Simulation summary

formula	system	theory	remark	result
the aqueous cleavage of the Ge-O bond of Ge(OH)3-OGe(OH)3 (a cluster model of GeO2) by HF2⁻	1 further explicit water, etchant at 1 mol/L, associative path	ωB97M-V/SMD//B3LYP-D4	this method missed its lab check; with so few waters the barrier may be far off	in vacuo electronic energy contribution to the free energy of activation at 25 °C -0.1 kJ/mol; contribution of implicit solvation to the free energy of activation at 25 °C 18.3 kJ/mol; vibrational zero-point term in the activation Gibbs energy at T = 25 °C 2.7 kJ/mol; thermal enthalpy component of the free energy barrier at 25 °C -1.4 kJ/mol; entropic component of the activation free energy (−TΔS, 25 °C) 2.2 kJ/mol
hydrolysis of the Si–Ge bond in the SiGe cluster model SiH$_2$(GeH$_3$)-GeH$_3$ by H2O in aqueous solution	associative mechanism, in pure water, 6 extra water molecules treated explicitly	ωB97M-V/SMD//B3LYP-D4	this method missed its lab check; ωB97M-V's barriers for Ge and SiGe are far above those from measured etch rates	in vacuo electronic energy contribution to the free energy of activation at 25 °C 100.4 kJ/mol; contribution of implicit solvation to the free energy of activation at 25 °C -49.9 kJ/mol; vibrational zero-point term in the activation Gibbs energy at T = 25 °C 2.4 kJ/mol; thermal enthalpy component of the free energy barrier at 25 °C -1.5 kJ/mol; entropic component of the activation free energy (−TΔS, 25 °C) 50.7 kJ/mol
Si-O scission by HF with HCl (aqueous, SiO$_2$ modeled as the cluster Si(OSiH$_3$)$_2$(OH)-OH)	explicit solvation by 3 extra waters, 1 molar etchant in preassociated form, associative channel	ωB97M-V/SMD//B3LYP-D4	this method missed its lab check	in vacuo electronic energy contribution to the free energy of activation at 25 °C -48.1 kJ/mol; contribution of implicit solvation to the free energy of activation at 25 °C 36.9 kJ/mol; vibrational zero-point term in the activation Gibbs energy at T = 25 °C 9.5 kJ/mol; thermal enthalpy component of the free energy barrier at 25 °C -1.6 kJ/mol; entropic component of the activation free energy (−TΔS, 25 °C) 60.7 kJ/mol
hydrolysis of the Ge-H bond of GeH$_2$(SiH$_3$)-H (a cluster model of SiGe) by water assisted by H$_3$PO$_4$ in aqueous solution	explicit solvation by 3 extra waters, 1 molar etchant, direct channel, not via an adduct	ωB97M-V/SMD//B3LYP-D4	this method missed its lab check; ωB97M-V's barriers for Ge and SiGe are far above those from measured etch rates	in vacuo electronic energy contribution to the free energy of activation at 25 °C 101.1 kJ/mol; contribution of implicit solvation to the free energy of activation at 25 °C 2.5 kJ/mol; vibrational zero-point term in the activation Gibbs energy at T = 25 °C 1.1 kJ/mol; thermal enthalpy component of the free energy barrier at 25 °C -0.8 kJ/mol; entropic component of the activation free energy (−TΔS, 25 °C) 52.5 kJ/mol
wet-chemical Si-H bond oxidation by aqueous H$_2$O$_2$ in a Si(SiH$_3$)$_3$-H cluster representing silicon	single-step oxidation in 1 M etchant, 3 extra water molecules treated explicitly	ωB97M-V/SMD//B3LYP-D4	this method missed its lab check	in vacuo electronic energy contribution to the free energy of activation at 25 °C 73.9 kJ/mol; contribution of implicit solvation to the free energy of activation at 25 °C 29.4 kJ/mol; vibrational zero-point term in the activation Gibbs energy at T = 25 °C -5.3 kJ/mol; thermal enthalpy component of the free energy barrier at 25 °C 2.2 kJ/mol; entropic component of the activation free energy (−TΔS, 25 °C) 47.2 kJ/mol
the aqueous oxidation of the Si-Ge bond of Si(GeH3)(OH)2-GeH3 (a cluster model of SiGe) by H2O2	4 further explicit waters, etchant at 1 mol/L, multistep oxidation	ωB97M-V/SMD//B3LYP-D4	this method missed its lab check; ωB97M-V's barriers for Ge and SiGe are far above those from measured etch rates	in vacuo electronic energy contribution to the free energy of activation at 25 °C 33.3 kJ/mol; contribution of implicit solvation to the free energy of activation at 25 °C -8.8 kJ/mol; vibrational zero-point term in the activation Gibbs energy at T = 25 °C 1.7 kJ/mol; thermal enthalpy component of the free energy barrier at 25 °C -3.6 kJ/mol; entropic component of the activation free energy (−TΔS, 25 °C) 61.8 kJ/mol
oxidation by H$_2$O$_2$(aq) combined with H$_3$O⁺ of the gallium-arsenic bond in the Ga(OH)$_2$(H$_2$O)-AsH$_2$ cluster used to model GaAs	+3 explicit H2O, [preassociated etchant] = 1 M, stepwise oxidation	ωB97M-V/SMD//B3LYP-D4	this method missed its lab check; probably too high, as this functional overestimates saddles with a long O-O bond; the metal has fewer neighbors than in many solids, so may react far more easily than its film; the metal may hold too few waters; ωB97M-V's barriers on metals are below measured ones	in vacuo electronic energy contribution to the free energy of activation at 25 °C 110.8 kJ/mol; contribution of implicit solvation to the free energy of activation at 25 °C 10.8 kJ/mol; vibrational zero-point term in the activation Gibbs energy at T = 25 °C -12.4 kJ/mol; entropic component of the activation free energy (−TΔS, 25 °C) -6.2 kJ/mol
wet-etch reaction in which liquid water breaks the Si-Si bond of silicon modeled as a Si(SiH$_3$)(OH)$_2$-SiH$_3$ cluster	associative mechanism, in pure water, 6 extra water molecules treated explicitly	ωB97M-V/SMD//B3LYP-D4	this method missed its lab check	in vacuo electronic energy contribution to the free energy of activation at 25 °C 38.6 kJ/mol; contribution of implicit solvation to the free energy of activation at 25 °C -11.9 kJ/mol; vibrational zero-point term in the activation Gibbs energy at T = 25 °C 5.0 kJ/mol; thermal enthalpy component of the free energy barrier at 25 °C -3.9 kJ/mol; entropic component of the activation free energy (−TΔS, 25 °C) 55.1 kJ/mol
aqueous acid attack by H$_3$O⁺ on cluster-modeled GaN (GaCl$_2$(H$_2$O)-NHGa(OH)$_2$(H$_2$O)) with hydrolytic Ga-N bond rupture	3 more waters included explicitly, 1 mol dm⁻³ etchant, proceeds by hydrolysis	ωB97M-V/SMD//B3LYP-D4	this method missed its lab check; the metal has fewer neighbors than in many solids, so may react far more easily than its film; the metal may hold too few waters; ωB97M-V's barriers on metals are below measured ones; forms with a further bridge, which can be much lower, were left out	in vacuo electronic energy contribution to the free energy of activation at 25 °C 155.6 kJ/mol; contribution of implicit solvation to the free energy of activation at 25 °C -80.9 kJ/mol; vibrational zero-point term in the activation Gibbs energy at T = 25 °C -5.6 kJ/mol; thermal enthalpy component of the free energy barrier at 25 °C -1.7 kJ/mol; entropic component of the activation free energy (−TΔS, 25 °C) 3.7 kJ/mol
the aqueous cleavage of the Si-O bond of Si(CH3)(OH)2-OSi(OH)3 (a cluster model of a low-k organosilicate) by water (helped by NH3)	3 further explicit waters, etchant at 1 mol/L, associative path	ωB97M-V/SMD//B3LYP-D4	this method missed its lab check	in vacuo electronic energy contribution to the free energy of activation at 25 °C 31.6 kJ/mol; contribution of implicit solvation to the free energy of activation at 25 °C -44.0 kJ/mol; vibrational zero-point term in the activation Gibbs energy at T = 25 °C 19.8 kJ/mol; thermal enthalpy component of the free energy barrier at 25 °C -6.5 kJ/mol; entropic component of the activation free energy (−TΔS, 25 °C) 70.9 kJ/mol
the aqueous cleavage of the Si-N bond of SiF3-NHSi(CH3)3 (a cluster model of SiCN) by H3PO4	3 further explicit waters, etchant at 1 mol/L, associative path	ωB97M-V/SMD//B3LYP-D4	this method missed its lab check; rough, as its top isn't a saddle; ωB97M-V's Si-N barriers are far below those from measured etch rates	in vacuo electronic energy contribution to the free energy of activation at 25 °C 86.6 kJ/mol; contribution of implicit solvation to the free energy of activation at 25 °C -9.3 kJ/mol; vibrational zero-point term in the activation Gibbs energy at T = 25 °C -9.7 kJ/mol; thermal enthalpy component of the free energy barrier at 25 °C 2.1 kJ/mol; entropic component of the activation free energy (−TΔS, 25 °C) -6.2 kJ/mol
the aqueous cleavage of the Zn-Se bond of Zn(OH)(H2O)2-SeH (a cluster model of ZnSe) by HBr	3 further explicit waters, etchant at 1 mol/L, its parts already together, a path on which the metal first binds the new group	ωB97M-V/SMD//B3LYP-D4	this method missed its lab check; the metal has fewer neighbors than in many solids, so may react far more easily than its film; the metal may hold too few waters; ωB97M-V's barriers on metals are below measured ones	in vacuo electronic energy contribution to the free energy of activation at 25 °C 91.8 kJ/mol; contribution of implicit solvation to the free energy of activation at 25 °C -36.7 kJ/mol; vibrational zero-point term in the activation Gibbs energy at T = 25 °C -4.7 kJ/mol; thermal enthalpy component of the free energy barrier at 25 °C 1.0 kJ/mol; entropic component of the activation free energy (−TΔS, 25 °C) -3.0 kJ/mol
aqueous cleavage of the Si-Sb bond of SiH2(OH)-SbH2 (a cluster model of antimony-doped silicon) by HF2⁻ with NH4⁺	explicit solvation by 3 extra waters, 1 molar etchant in preassociated form, associative channel	ωB97M-V/SMD//B3LYP-D4	this method missed its lab check	in vacuo electronic energy contribution to the free energy of activation at 25 °C -27.7 kJ/mol; contribution of implicit solvation to the free energy of activation at 25 °C 14.6 kJ/mol; vibrational zero-point term in the activation Gibbs energy at T = 25 °C 9.2 kJ/mol; thermal enthalpy component of the free energy barrier at 25 °C -1.5 kJ/mol; entropic component of the activation free energy (−TΔS, 25 °C) 54.1 kJ/mol
Ge cluster model Ge(OH)F$_2$-GeH$_3$ undergoing Ge-Ge oxidation by peroxyacetic acid in water	stepwise oxidation mechanism, 3 additional explicit waters, etchant concentration 1 mol/L	ωB97M-V/SMD//B3LYP-D4	this method missed its lab check; B3LYP-D4 and ωB97M-V disagree, so the saddle may be misplaced; ωB97M-V's barriers for Ge and SiGe are far above those from measured etch rates	in vacuo electronic energy contribution to the free energy of activation at 25 °C 38.7 kJ/mol; contribution of implicit solvation to the free energy of activation at 25 °C -0.4 kJ/mol; vibrational zero-point term in the activation Gibbs energy at T = 25 °C 1.4 kJ/mol; thermal enthalpy component of the free energy barrier at 25 °C -1.4 kJ/mol; entropic component of the activation free energy (−TΔS, 25 °C) 56.3 kJ/mol
GeH(OH)$_2$-GeH$_3$ + F⁻ + NH$_4$⁺ in water, Ge-Ge bond cleavage (cluster model of germanium)	adduct-free direct pathway, 1 M etchant as a preformed complex, 3 added explicit waters	ωB97M-V/SMD//B3LYP-D4	this method missed its lab check; ωB97M-V's barriers for Ge and SiGe are far above those from measured etch rates	in vacuo electronic energy contribution to the free energy of activation at 25 °C 21.3 kJ/mol; contribution of implicit solvation to the free energy of activation at 25 °C 51.5 kJ/mol; vibrational zero-point term in the activation Gibbs energy at T = 25 °C -5.1 kJ/mol; thermal enthalpy component of the free energy barrier at 25 °C -2.6 kJ/mol; entropic component of the activation free energy (−TΔS, 25 °C) 59.9 kJ/mol
GeH(GeH$_3$)$_2$-GeH$_3$ + F⁻ + NH$_4$⁺ in water, Ge-Ge bond cleavage (cluster model of germanium)	adduct-free direct pathway, 1 M etchant as a preformed complex, 3 added explicit waters	ωB97M-V/SMD//B3LYP-D4	this method missed its lab check; ωB97M-V's barriers for Ge and SiGe are far above those from measured etch rates	in vacuo electronic energy contribution to the free energy of activation at 25 °C 123.3 kJ/mol; contribution of implicit solvation to the free energy of activation at 25 °C -5.9 kJ/mol; vibrational zero-point term in the activation Gibbs energy at T = 25 °C -10.7 kJ/mol; thermal enthalpy component of the free energy barrier at 25 °C 1.7 kJ/mol; entropic component of the activation free energy (−TΔS, 25 °C) 49.9 kJ/mol
the aqueous cleavage of the Si-O bond of Si(OSiH3)F2-OSiH3 (a cluster model of SiO2) by H3PO4 with H3O⁺	3 further explicit waters, etchant at 1 mol/L, its parts already together, associative path	ωB97M-V/SMD//B3LYP-D4	this method missed its lab check	in vacuo electronic energy contribution to the free energy of activation at 25 °C -13.1 kJ/mol; contribution of implicit solvation to the free energy of activation at 25 °C 4.4 kJ/mol; vibrational zero-point term in the activation Gibbs energy at T = 25 °C 14.7 kJ/mol; thermal enthalpy component of the free energy barrier at 25 °C -3.3 kJ/mol
aqueous oxidation of the Si-H bond of Si-H at a corner of a ten-atom cage cut from silicon and capped with H, as on a (111) face (a cluster model of silicon) by H2O2 with HCl	microsolvated by 3 additional waters, 1 M etchant with its components preassociated, oxidation in a single step	ωB97M-V/SMD//B3LYP-D4	this method missed its lab check; B3LYP-D4 and ωB97M-V disagree, so the saddle may be misplaced; probably too high, as this functional overestimates saddles with a long O-O bond	in vacuo electronic energy contribution to the free energy of activation at 25 °C 76.1 kJ/mol; contribution of implicit solvation to the free energy of activation at 25 °C 20.2 kJ/mol; vibrational zero-point term in the activation Gibbs energy at T = 25 °C -7.6 kJ/mol; thermal enthalpy component of the free energy barrier at 25 °C 4.1 kJ/mol; entropic component of the activation free energy (−TΔS, 25 °C) 47.1 kJ/mol
aqueous cleavage of the Si-H bond of Si(OSiH3)2(SiH3)-H (a cluster model of silicon's native oxide) by HF with H3O⁺	explicit solvation by 3 extra waters, 1 molar etchant in preassociated form, associative channel	ωB97M-V/SMD//B3LYP-D4	this method missed its lab check	in vacuo electronic energy contribution to the free energy of activation at 25 °C 32.3 kJ/mol; contribution of implicit solvation to the free energy of activation at 25 °C -16.6 kJ/mol; vibrational zero-point term in the activation Gibbs energy at T = 25 °C 7.5 kJ/mol; thermal enthalpy component of the free energy barrier at 25 °C -1.9 kJ/mol; entropic component of the activation free energy (−TΔS, 25 °C) 62.2 kJ/mol
hydrolysis of the Si–O bond in the SiO$_2$ cluster model Si(OH)$_3$-OSi(OH)$_2$F by H2O in aqueous solution	associative mechanism, in pure water, 3 extra water molecules treated explicitly	ωB97M-V/SMD//B3LYP-D4	this method missed its lab check	in vacuo electronic energy contribution to the free energy of activation at 25 °C 93.1 kJ/mol; contribution of implicit solvation to the free energy of activation at 25 °C -21.7 kJ/mol; vibrational zero-point term in the activation Gibbs energy at T = 25 °C 0.7 kJ/mol; thermal enthalpy component of the free energy barrier at 25 °C -3.3 kJ/mol; entropic component of the activation free energy (−TΔS, 25 °C) 7.2 kJ/mol
the aqueous cleavage of the Si-N bond of Si(CH2SiH3)(OH)2-NHSiH3 (a cluster model of SiCN) by H2F3⁻	3 further explicit waters, etchant at 1 mol/L, associative path	ωB97M-V/SMD//B3LYP-D4	this method missed its lab check; ωB97M-V's Si-N barriers are far below those from measured etch rates	in vacuo electronic energy contribution to the free energy of activation at 25 °C -41.6 kJ/mol; contribution of implicit solvation to the free energy of activation at 25 °C 9.6 kJ/mol; vibrational zero-point term in the activation Gibbs energy at T = 25 °C 22.5 kJ/mol; thermal enthalpy component of the free energy barrier at 25 °C -5.1 kJ/mol; entropic component of the activation free energy (−TΔS, 25 °C) 68.2 kJ/mol
the aqueous cleavage of the Al-N bond of Al(NH2)2(NH3)-NHAl(NH2)2(NH3) (a cluster model of AlN) by water	3 further explicit waters, in pure water, hydrolysis	ωB97M-V/SMD//B3LYP-D4	this method missed its lab check; the metal has fewer neighbors than in many solids, so may react far more easily than its film; the metal may hold too few waters; ωB97M-V's barriers on metals are below measured ones; forms with a further bridge, which can be much lower, were left out	in vacuo electronic energy contribution to the free energy of activation at 25 °C 51.1 kJ/mol; contribution of implicit solvation to the free energy of activation at 25 °C -12.3 kJ/mol; vibrational zero-point term in the activation Gibbs energy at T = 25 °C -4.9 kJ/mol; thermal enthalpy component of the free energy barrier at 25 °C -0.2 kJ/mol; entropic component of the activation free energy (−TΔS, 25 °C) -0.6 kJ/mol
aqueous oxidation of the Si-P bond of Si(OH)3-PH2 (a cluster model of phosphorus-doped silicon) by H2O2	stepwise oxidation mechanism, 3 additional explicit waters, etchant concentration 1 mol/L	ωB97M-V/SMD//B3LYP-D4	this method missed its lab check; a lower path may exist	in vacuo electronic energy contribution to the free energy of activation at 25 °C -14.9 kJ/mol; contribution of implicit solvation to the free energy of activation at 25 °C 63.7 kJ/mol; vibrational zero-point term in the activation Gibbs energy at T = 25 °C 7.1 kJ/mol; thermal enthalpy component of the free energy barrier at 25 °C -5.4 kJ/mol; entropic component of the activation free energy (−TΔS, 25 °C) 63.3 kJ/mol